Calculated properties

Within r2SCAN+SOC, kurgantaite (SrCaB$_{5}$O$_{9}$Cl·H$_{2}$O) is found to have a valence-band spin-splitting energy of 0.00 meV and a spin splitting of the conduction band of 0.00 meV.
Within r2SCAN+SOC, NpLaK$_{2}$O$_{6}$ (space group Fm$\bar{3}$m) is found to have a valence-band spin-splitting energy of 0.00 meV, a spin-splitting parameter α of the valence band of 0.00 eV Å, a spin splitting of the conduction band of 0.00 meV and a k-linear conduction-band spin-splitting coefficient of 0.00 eV Å.
Within r2SCAN+SOC, TcO$_{3}$F (space group P2$_{1}$/c) is found to have a valence-band spin-splitting energy of 0.00 meV, a spin-splitting parameter α of the valence band of 0.00 eV Å, a spin splitting of the conduction band of 0.00 meV and a k-linear conduction-band spin-splitting coefficient of 0.00 eV Å.
Within r2SCAN+SOC, In$_{2}$RaTe$_{4}$ (space group I422) is found to have a valence-band spin-splitting energy of 1 meV, a spin-splitting parameter α of the valence band of 0.05 eV Å and a spin splitting of the conduction band of 0.00 meV.
Within r2SCAN+SOC, NaRbGeO$_{3}$ (space group Pna2$_{1}$) is found to have a valence-band spin-splitting energy of 0.00 meV and a spin splitting of the conduction band of 0.00 meV.
TlYSe$_{2}$O$_{8}$ (space group C2/m) was studied in r2SCAN+SOC, where its valence-band spin-splitting energy equals 0.00 meV, its spin-splitting parameter α of the valence band equals 0.00 eV Å, its spin splitting of the conduction band equals 0.00 meV and its k-linear conduction-band spin-splitting coefficient equals 0.00 eV Å.
C$_{12}$H$_{17}$NO$_{4}$ (space group P$\bar{1}$) was studied in r2SCAN+SOC, where its valence-band spin-splitting energy equals 0.00 meV, its spin-splitting parameter α of the valence band equals 0.00 eV Å, its spin splitting of the conduction band equals 0.00 meV and its k-linear conduction-band spin-splitting coefficient equals 0.00 eV Å.
Within r2SCAN+SOC, AgPO$_{3}$ (space group P2$_{1}$/c) is found to have a valence-band spin-splitting energy of 0.00 meV, a spin-splitting parameter α of the valence band of 0.00 eV Å, a spin splitting of the conduction band of 0.00 meV and a k-linear conduction-band spin-splitting coefficient of 0.00 eV Å.
AlTe (space group R$\bar{3}$m) was studied in r2SCAN+SOC, where its valence-band spin-splitting energy equals 0.00 meV, its spin-splitting parameter α of the valence band equals 0.00 eV Å, its spin splitting of the conduction band equals 0.00 meV and its k-linear conduction-band spin-splitting coefficient equals 0.00 eV Å.
AgPH2S4 (space group P1) was studied in r2SCAN+SOC, where its valence-band spin-splitting energy equals 0.00 meV, its spin-splitting parameter α of the valence band equals 0.08 eV Å and its spin splitting of the conduction band equals 1 meV.
TlBS$_{2}$ (space group R$\bar{3}$m) was studied in r2SCAN+SOC, where its valence-band spin-splitting energy equals 0.00 meV, its spin-splitting parameter α of the valence band equals 0.00 eV Å, its spin splitting of the conduction band equals 0.00 meV and its k-linear conduction-band spin-splitting coefficient equals 0.00 eV Å.
Within r2SCAN+SOC, Bi$_{2}$KCs$_{2}$Cl$_{9}$ (space group P321) is found to have a valence-band spin-splitting energy of 4 meV, a spin splitting of the conduction band of 26 meV and a k-linear conduction-band spin-splitting coefficient of 0.33 eV Å.